Simulation summary

At the r2SCAN level, orthorhombic Ag2Se (space group Pnma) shows a shear modulus of 15 GPa and a Young's modulus of 42 GPa. According to r2SCAN+rVV10, tetragonal BiIn2Se (space group I41/amd) has a shear modulus of 25 GPa and a Young's modulus of 65 GPa. At the r2SCAN+rVV10 level, hexagonal PaZr2 (space group P-6m2) shows a shear modulus of 48 GPa and a Young's modulus of 122 GPa. According to r2SCAN, cubic CMn4 (space group Pm-3m) has a shear modulus of 94 GPa and a Young's modulus of 216 GPa. At the r2SCAN level, cementite-type CCo3 shows a shear modulus of 72 GPa and a Young's modulus of 198 GPa. At the r2SCAN level, hexagonal Al3CuEr3Ga2 (space group P-62m) shows a shear modulus of 64 GPa and a Young's modulus of 156 GPa. According to r2SCAN, tetragonal Pd7W (space group I4/mmm) has a shear modulus of 77 GPa and a Young's modulus of 205 GPa. According to r2SCAN, K2ZnTe2 (space group Ibam) has a shear modulus of 9 GPa and a Young's modulus of 24 GPa. According to r2SCAN, monoclinic Ga3Mg9Sr (space group C2/m) has a shear modulus of 26 GPa and a Young's modulus of 64 GPa. According to r2SCAN, tetragonal CoFe2Mn (space group I4/mmm) has a shear modulus of 86 GPa and a Young's modulus of 217 GPa. At the r2SCAN level, orthorhombic Ge7Mn2Th3 (space group Cmmm) shows a shear modulus of 55 GPa and a Young's modulus of 138 GPa. According to r2SCAN+U, Rb7Na4PbCe4F24 (space group P2) has a shear modulus of 15 GPa and a Young's modulus of 39 GPa.